| Compound | Space group | Functional | Result |
|---|---|---|---|
| Ir<sub>6</sub>Ca<sub>3</sub>P<sub>5</sub> | Pmmn | r²SCAN | shortest Ir–P bond length 2.29 Å; shortest Ca–P bond length 2.90 Å |
| MgBa | Imma | r²SCAN | closest Mg–Mg contact distance 3.06 Å; shortest Ba–Mg bond length 3.85 Å |
| ZnAcCsO<sub>3</sub> | P2<sub>1</sub>/m | r²SCAN | shortest Zn–O bond length 1.89 Å; shortest Ac–O bond length 2.44 Å; shortest Cs–O bond length 3.01 Å |
| BaK<sub>2</sub>P<sub>2</sub>O<sub>7</sub> | R32 | r²SCAN | shortest P–O bond length 1.52 Å; shortest Ba–O bond length 2.68 Å; shortest K–O bond length 2.70 Å |
| In<sub>16</sub>Ni<sub>3</sub>Y<sub>4</sub> | P4/mmm | r²SCAN | shortest Ni–In bond length 2.53 Å; closest In–In contact distance 2.88 Å; shortest Y–In bond length 3.23 Å |
| ZnIr<sub>4</sub>V<sub>3</sub> | P4/mmm | r²SCAN | shortest V–Ir bond length 2.57 Å; shortest Ir–Zn bond length 2.68 Å |
| Fe<sub>3</sub>MnCa<sub>4</sub>Si<sub>10</sub>O<sub>30</sub> | P1 | r2SCAN+U | shortest Si–O bond length 1.55 Å; shortest Mn–O bond length 1.86 Å; shortest Fe–O bond length 1.87 Å; shortest Ca–O bond length 2.13 Å |
| AgLa<sub>2</sub>Sb | P4/mmm | r2SCAN+rVV10 | shortest La–Ag bond length 3.35 Å; shortest La–Sb bond length 3.35 Å |
| In<sub>4</sub>Zn<sub>2</sub>Ba<sub>3</sub> | C2/m | r²SCAN | shortest Zn–In bond length 2.90 Å; shortest Ba–In bond length 3.41 Å |
| C<sub>14</sub>H<sub>15</sub>NO<sub>2</sub>S | P-1 | r2SCAN+rVV10 | shortest H–N bond length 1.02 Å; shortest C–H bond length 1.08 Å; closest C–C contact distance 1.39 Å; shortest O–S bond length 1.44 Å |
| TbZn3 | Pnma | r²SCAN | closest Zn–Zn contact distance 2.55 Å; shortest Tb–Zn bond length 2.97 Å |
| Al<sub>3</sub>Pd<sub>4</sub>Ge | R3 | r²SCAN | shortest Pd–Ge bond length 2.55 Å; shortest Pd–Al bond length 2.57 Å |
| MoRu3 | P63/mmc | r²SCAN | shortest Mo–Ru bond length 2.68 Å |
| La3Rh2Ga3 | C2/m | r²SCAN | shortest Rh–Ga bond length 2.50 Å; shortest La–Rh bond length 2.71 Å; shortest La–Ga bond length 3.24 Å; closest Ga–Ga contact distance 3.39 Å |
| HoSrIO<sub>6</sub> | P-31c | r²SCAN | shortest I–O bond length 1.88 Å; shortest Ho–O bond length 2.25 Å; shortest Sr–O bond length 2.55 Å |
| TlNaKF<sub>5</sub> | C2/c | r²SCAN | shortest Tl–F bond length 2.15 Å; shortest Na–F bond length 2.16 Å; shortest K–F bond length 2.66 Å |
| Zn<sub>2</sub>Rb<sub>3</sub>Cs<sub>3</sub>O<sub>5</sub> | Cm | r²SCAN | shortest Zn–O bond length 1.87 Å; shortest Cs–O bond length 2.80 Å; shortest Rb–O bond length 2.84 Å |
| Au<sub>5</sub>BiS<sub>4</sub> | P-1 | r²SCAN | shortest Au–S bond length 2.31 Å; shortest Bi–S bond length 2.86 Å |
| Ir<sub>6</sub>Ru<sub>2</sub>Ni | C2/m | r²SCAN | shortest Ru–Ir bond length 2.63 Å; closest Ir–Ir contact distance 2.65 Å; shortest Ni–Ir bond length 2.67 Å |
| SnGa<sub>3</sub>Ag<sub>12</sub> | P4/mmm | r²SCAN | shortest Ag–Ga bond length 2.86 Å; closest Ag–Ag contact distance 2.88 Å; shortest Ag–Sn bond length 2.92 Å |
| AlSr<sub>2</sub>O<sub>3</sub>Cl | P4/nmm | r²SCAN | shortest Al–O bond length 1.80 Å; shortest Sr–O bond length 2.49 Å; shortest Sr–Cl bond length 2.95 Å |
| NiCoAsO6 | P-31c | r2SCAN+U | shortest As–O bond length 1.82 Å; shortest Co–O bond length 1.85 Å; shortest Ni–O bond length 2.04 Å |
| Ca8CuSn2 | C2/m | r²SCAN | shortest Ca–Cu bond length 3.04 Å; shortest Ca–Sn bond length 3.20 Å |
| SrLi<sub>2</sub>Cs<sub>2</sub>F<sub>7</sub> | C2/m | r²SCAN | shortest Li–F bond length 1.94 Å; shortest Sr–F bond length 2.57 Å; shortest Cs–F bond length 2.86 Å |
| Sn<sub>4</sub>IrRhEu<sub>2</sub> | Amm2 | r²SCAN | shortest Rh–Sn bond length 2.72 Å; shortest Ir–Sn bond length 2.75 Å; shortest Eu–Rh bond length 3.09 Å; shortest Eu–Ir bond length 3.10 Å |
| Mn<sub>4</sub>NbP<sub>2</sub> | P4<sub>2</sub>/mnm | r²SCAN | shortest Mn–P bond length 2.26 Å; shortest Nb–P bond length 2.77 Å |
| Cd<sub>2</sub>La<sub>2</sub>AsPO<sub>2</sub> | P4mm | r²SCAN | shortest La–O bond length 2.40 Å; shortest Cd–P bond length 2.69 Å; shortest Cd–As bond length 2.75 Å |
| NiBa<sub>2</sub>Te<sub>2</sub>F<sub>2</sub> | P-4m2 | r²SCAN | shortest Ni–Te bond length 2.52 Å; shortest Ba–F bond length 2.67 Å |
| Pd<sub>5</sub>Rh | P4/mmm | r²SCAN | shortest Rh–Pd bond length 2.73 Å; closest Pd–Pd contact distance 2.74 Å |
| Ga<sub>3</sub>Ni<sub>4</sub>Ta | R-3m | r²SCAN | shortest Ni–Ga bond length 2.44 Å; shortest Ta–Ni bond length 2.57 Å |
| Fe<sub>12</sub>NdB<sub>6</sub> | R-3m | r²SCAN | shortest Fe–B bond length 2.07 Å; shortest Nd–B bond length 3.04 Å |
| YAlGe2 | I4/mmm | r²SCAN | shortest Al–Ge bond length 2.60 Å; closest Ge–Ge contact distance 2.82 Å; shortest Y–Ge bond length 2.97 Å |